When an In atom (neighbours O at 2.09, 2.17, 2.19, 2.20, 2.33 and 2.60 Å; nearest metal Ga at 3.13 Å; 4.62 Å from the defect) at an O vacancy (charge +1; the missing O was bonded to 1 In, 1 Ga and 2 Zn; nearest metals Ga at 1.8 Å, Zn at 2.1 Å, Zn at 2.1 Å, In at 2.7 Å and In at 3.2 Å) in non-crystalline InGaZnO4 is calculated with r²SCAN (remark: not checked against measurements; a learned potential made the glass; this method's Ga and In couplings were 30 to 70% too small in two measured radicals; the isotropic part lacks core polarization; this form is never the stable one in HSE06), the isotropic hyperfine parameter a for In-115 is 49.5 MHz, the principal value of A(¹¹⁵In) with the smallest magnitude is 48.1 MHz, the A_mid(¹¹⁵In) (hyperfine principal value of intermediate magnitude) is 48.4 MHz and the ¹¹⁵In A-tensor principal value (largest by absolute value) is 51.9 MHz.